An additional atom of indium in cobalt disilicide (CoSi$_2$) (Fm$\bar{3}$m, #225) (on a Si site, having kicked out the Si atom) was studied in PBEsol (remark: not checked against measurements; a lower pair with a displaced host atom isn't counted), where its formation energy relative to the most stable In site in the extreme Co-rich limit, where a native defect has zero formation energy equals 1.34 eV, its formation energy relative to the most stable In site in the extreme Si-rich limit, where a native defect has zero formation energy equals 0.91 eV and its formation energy above that of the most favorable In site, for chemical potentials at the middle of their allowed range equals 1.12 eV.